Simulation summary

Calculations on oxygen vacancy in amorphous InGaZnO4 (cooling rate 3 K/ps) (168-atom sample no. 8, Fermi level at the conduction band minimum, against ½O2) with r2SCAN (remark: a learned potential made the glass; not checked against measurements; corrected for the glass's own relaxation) yield a lowest formation energy plus long-range migration barrier (charge +2) of 3.63 eV.
With HSE06, we obtain for O-site vacancy in 1:2 In:Ga amorphous oxide (cation atomic ratio) (180-atom sample no. 2, Fermi level at the conduction band minimum, against ½O2) (remark: a learned potential made the glass; not checked against measurements; corrected for the glass's own relaxation) a lowest formation energy plus long-range migration barrier (charge +2) of 4.11 eV.